When TiBeGe [P63/mmc] is calculated with phonons alone in r2SCAN, at 300 K, the r2SCAN electron mean free path at room temperature is 15.3 nm.

When GaSnO(BO3) [Pbcn] is calculated with r2SCAN+rVV10, the heat of formation is -2.0 eV/atom.

We ran GGA-PBE on NiGa2 [Fm-3m] (wavelength: 800, thickness: 10) and found that its chroma C* is 15, its integrated solar absorptance A_sol of an optically flat surface is 28 %, its VLT of a 10 nm film is 27 % and its energy width of the hyperbolic regime is 0.00 eV.

We ran r2SCAN, on the structure from r2SCAN on Tc13ZnSi21P [P-1] and found that its high-frequency dielectric constant calculated with r2SCAN is 21.56.

We ran r2SCAN, from the Fermi surface on Nb2V3Ga [R-3m] and found that its mean plasma frequency is 2.39 eV.

When NH4GeI3 [R3m] is calculated with rev-vdW-DF2, the V/N is 23 Å³/atom.

We ran r2SCAN+rVV10 on Na3SrPd [Cmcm] and found that its density ρ is 2.61 g/cm³, its cohesive energy Ec is 2.16 eV/atom and its density of states at the Fermi energy is 0.42 per eV per atom.

When SrPd2Al2 [I4/mmm] is calculated with GGA-PBEsol, the logarithmic average phonon frequency ω_log is 9.3 meV, the intrinsic London penetration depth is 42 nm, the clean-limit coherence length is 1196 nm and the product λ⟨ω²⟩ of EPC constant and mean square phonon frequency is 133 meV².

When Ba3Ir(CN)3 [P6_3/m] (temperature: 300) is calculated with Boltzmann equation in PET-OMat, on a structure that the potential relaxed and DFT didn't, the average κL at room temperature (MLIP, BTE) is 1.68 W/(m·K), the MLIP-BTE lattice thermal conductivity κL in the best-conducting direction at room temperature is 2.23 W/(m·K), the lattice thermal conductivity along the least conductive direction at room temperature (BTE, machine-learned potential) is 1.40 W/(m·K), the ratio of maximum to minimum directional lattice thermal conductivity at room temperature from the Boltzmann transport equation with a machine learning interatomic potential is 1.60, the average lattice thermal conductivity without isotope scattering at room temperature from the Boltzmann transport equation with a machine-learned interatomic potential is 1.68 W/(m·K) and the average phonon linewidth-to-frequency ratio at room temperature from the Boltzmann transport equation with a machine-learned interatomic potential is 4.6 %.

When Rb [P63/mmc] is calculated with r²SCAN, the net magnetization is 0.0 μB/atom.

When Sr6Pb2TeBr14 [Cm] is calculated with HSE06+D3, the net magnetization is 0.0 μB/atom.

We ran r²SCAN on Ag4TeS7 [Pm] and found that its transparency bandwidth above the lowest plasmon energy is 0.00 eV, its energy width of the hyperbolic regime is 0.00 eV, its chroma C* is 26, its L* is 45, its a* (redness/greenness) is 25 and its b* is 6.

When PbSn(AsO4)2 [C2/m] is calculated with r²SCAN, the V/N is 14 Å³/atom.

We ran r²SCAN on CaSnP2Se6 [P-1] and found that its calculated band-gap energy is 1.9 eV.

We ran r²SCAN on CsYO2 [P6_3mc] and found that its net magnetization is 0.0 μB/atom.

When K2BeSnSb2 [R3m] is calculated with r²SCAN, the heat of formation is -0.4 eV/atom.